Simulation summary

Interstitial Ti in Si2ON2 (Cmc21) was studied in DD-RSH-CAM (remark: the guest may have taken a host atom's site), where its distance from the Ti atom to its nearest neighbour, O (charge -2) equals 1.80 Å. An Al atom occupying a Zn lattice site paired with a Li atom occupying a Zn lattice site in InGaZnO4 (P2/m, no. 10) (Ga/Zn row ordering, q = 0) was studied in r²SCAN, where its Bader charge of O (one atom 1.3 Å from the defect's centre) equals -1.38 e, its Bader charge of O (one atom 1.5 Å from the defect's centre) equals -1.44 e, its Bader charge of O (mean over 2 atoms 2.7 Å from the defect's centre, the lower in value of 2 sorts there) equals -1.45 e, its Bader charge of O (mean over 2 atoms 2.7 Å from the defect's centre, the higher in value of 2 sorts there) equals -1.32 e, its Bader charge of Ga (mean over 4 atoms 2.8 Å from the defect's centre) equals 1.92 e and its Bader charge of O (one atom 3.3 Å from the defect's centre, the lower in value of 2 sorts there) equals -1.40 e.